Simulation summary

Formula & Symmetry & System & Theory & Remark & Result \\
\hline
(100)-oriented cubic double perovskite strontium aluminum tantalate surface & - & Sr2O2 termination above AlTaO4, from the bulk band edges & DFT-HSE06 & - & ionization energy 4.8 eV \\
(100)-oriented defect chalcopyrite manganese thiogallate surface & - & half a layer of S termination above half a layer of S and MnGa2, from the bulk band edges & DFT-r2SCAN & - & ionization energy 7.0 eV \\
(100)-oriented PSe surface & No. 14 & Se termination above PSe & r2SCAN+rVV10 & - & tensile surface stress averaged over directions 0.1 N/m \\
Sr2AlGeP & P21/m & O on P's site, in the growth that favours it most & r2SCAN+rVV10 with HSE06 band edges & - & formation energy with Fermi level at valence band top (charge +1) 0.12 eV; formation energy with Fermi level at valence band top (charge 0) 0.79 eV \\
PdAs2 (palladium diarsenide) & No. 205 & arsenic–palladium anti-site defect pair, charge: 0 & DFT-r2SCAN & - & energy to exchange two nearby atoms 2.43 eV \\
Ca2MnI6 & No. 148 & - & r2SCAN+U+rVV10 & - & exfoliation energy 11.1 meV/Å²; exfoliation energy 61 meV/atom; layer ionisation energy 6.71 eV \\
KCuZrS3 & Cmcm & V on Zr's site & DFT-HSE06 & - & transition level above valence band (0/-1) 0.17 eV; transition level below conduction band (0/-1) 1.32 eV; transition level above valence band (-1/-2) 1.12 eV; transition level below conduction band (-1/-2) 0.37 eV \\
NaLa2OsO6 & P21/c & (010) surface, ending in O over O and La, from the bulk band edges & DFT-r2SCAN & - & ionization energy 4.8 eV \\
Hg4Te3Se & Pmn21 & (010) surface, ending in Hg2Te2 over HgTeSe & r2SCAN+rVV10 & - & outer atoms move out from slab middle (Hg) -0.69 Å; outer atoms move out from slab middle (Te) 0.28 Å \\
(111)-oriented Ca3MgTe4 surface & No. 123 & CaTe termination above MgTe, from the bulk band edges & DFT-HSE06 & - & electron affinity 2.7 eV \\
Y6TeO12 & No. 148 & antisite Te on the Y sublattice & r2SCAN with HSE06 band edges & further charges may be stable & transition level above valence band (+3/+2) 1.46 eV; transition level below conduction band (+3/+2) 3.29 eV; transition level above valence band (+2/+1) 1.49 eV; transition level below conduction band (+2/+1) 3.25 eV \\
InGaZnO4 (IGZO) & No. 10 & Zn vacancy paired with a Zn vacancy, alloy in an ordered configuration & DFT-r2SCAN & v_Zn–v_Zn can rearrange into a lower defect & metastable transition level above valence band (-1/-2) 1.15 eV; metastable transition level above valence band (-2/-3) 0.79 eV \\